DFT-r2SCAN predicts that SnZnTb (space group P6₃/mmc, #194) has a bare Drude plasma energy of 2.32 eV, an unscreened plasma energy (minimum over polarisation directions) of 1.66 eV, a lowest-energy plasmon of 13.78 eV, a solar absorptivity of the opaque material of 48 %, a T_lum (film thickness 10 nm) of 21 % and a width of the photon-energy range with hyperbolic dispersion of 0.04 eV.
DFT-r2SCAN gives La11Ni4Ge6 (space group C2/m) a bare Drude plasma energy of 1.27 eV, an unscreened plasma energy (minimum over polarisation directions) of 0.84 eV, a lowest-energy plasmon of 13.08 eV, a solar absorptivity of the opaque material of 48 %, a T_lum (film thickness 10 nm) of 26 % and a width of the photon-energy range with hyperbolic dispersion of 0.00 eV.
DFT-r2SCAN gives GaFeRh₂ (space group Fm3̄m, #225) a bare Drude plasma energy of 4.47 eV, a lowest-energy plasmon of 14.90 eV, a solar absorptivity of the opaque material of 46 %, a T_lum (film thickness 10 nm) of 16 % and an average imaginary part of the interband relative permittivity (800–2500 nm) of 15.
r2SCAN+rVV10 gives La3AuN (space group P4/mbm) a bare Drude plasma energy of 3.62 eV, an unscreened plasma energy (minimum over polarisation directions) of 3.23 eV, a lowest-energy plasmon of 11.80 eV, a plasmonic quality factor −ε1/ε2 at 633 nm of 0.30, a solar absorptivity of the opaque material of 44 % and a T_lum (film thickness 10 nm) of 38 %.
DFT-r2SCAN gives CoNbB₂ (space group Pnma, #62) a bare Drude plasma energy of 2.85 eV, an unscreened plasma energy (minimum over polarisation directions) of 2.15 eV, a lowest-energy plasmon of 23.08 eV, a solar absorptivity of the opaque material of 43 %, a T_lum (film thickness 10 nm) of 22 % and a width of the photon-energy range with hyperbolic dispersion of 0.00 eV.
DFT-r2SCAN gives Ga₂ZnCa₃ (space group P4/mmm, #123) a bare Drude plasma energy of 6.08 eV, a lowest-energy plasmon of 11.69 eV, a plasmonic quality factor −ε1/ε2 at 633 nm of 0.92, a solar absorptivity of the opaque material of 30 %, a T_lum (film thickness 10 nm) of 40 % and a width of the photon-energy range with hyperbolic dispersion of 0.00 eV.
DFT-r2SCAN predicts that Mo₅W₂Nb₅ (space group C2/m, #12) has a bare Drude plasma energy of 6.81 eV, an unscreened plasma energy (minimum over polarisation directions) of 6.67 eV, a lowest-energy plasmon of 10.88 eV, a plasmonic quality factor −ε1/ε2 at 633 nm of 0.11, a solar absorptivity of the opaque material of 32 % and a T_lum (film thickness 10 nm) of 16 %.
DFT-r2SCAN gives AgPd₄Ca₂As₃ (space group P4̄m2, #115) a bare Drude plasma energy of 4.07 eV, an unscreened plasma energy (minimum over polarisation directions) of 3.86 eV, a lowest-energy plasmon of 13.86 eV, a plasmonic quality factor −ε1/ε2 at 633 nm of 0.39, a solar absorptivity of the opaque material of 45 % and a T_lum (film thickness 10 nm) of 43 %.
DFT-r2SCAN gives V3Cr2Mn (space group P4/mmm) a bare Drude plasma energy of 5.17 eV, an unscreened plasma energy (minimum over polarisation directions) of 4.83 eV, a lowest-energy plasmon of 10.33 eV, a solar absorptivity of the opaque material of 43 %, a T_lum (film thickness 10 nm) of 17 % and a width of the photon-energy range with hyperbolic dispersion of 0.00 eV.
DFT-r2SCAN gives AlCo₄ (space group I4/m, #87) a bare Drude plasma energy of 6.33 eV, an unscreened plasma energy (minimum over polarisation directions) of 6.14 eV, a lowest-energy plasmon of 18.90 eV, a plasmonic quality factor −ε1/ε2 at 633 nm of 0.46, a solar absorptivity of the opaque material of 34 % and a T_lum (film thickness 10 nm) of 26 %.
DFT-r2SCAN predicts that AlIn₂Au₈ (space group Immm, #71) has a bare Drude plasma energy of 6.77 eV, an unscreened plasma energy (minimum over polarisation directions) of 5.68 eV, a plasmonic quality factor −ε1/ε2 at 633 nm of 0.79, a solar absorptivity of the opaque material of 26 %, a T_lum (film thickness 10 nm) of 24 % and a width of the photon-energy range with hyperbolic dispersion of 0.00 eV.
DFT-r2SCAN gives RbMo3S3 (space group P63/m) a bare Drude plasma energy of 1.80 eV, an unscreened plasma energy (minimum over polarisation directions) of 0.02 eV, a lowest-energy plasmon of 0.85 eV, an interband threshold energy Eib of 2.11 eV, a width Δ(ħω) of the transparency band above the plasmon of 1.26 eV and a solar absorptivity of the opaque material of 66 %.